Computed values

Formula & Space group & System & Functional & Remark & Formation energy (E$_F$ = E$_g$/2) [eV] \\
\hline
orthorhombic silver metasilicate & P2$_1$2$_1$2$_1$, #19 & P substituting for Si (P$_\text{Si}$), Δμ from equilibrium with the host's decomposition products & r2SCAN with HSE06 band edges & - & 0.88 \\
cubic calcium fluoride & - & Mg substituting for Ca (Mg$_\text{Ca}$), under the most favorable growth conditions for the defect & r2SCAN with HSE06 band edges & further charges may be stable & 0.86 \\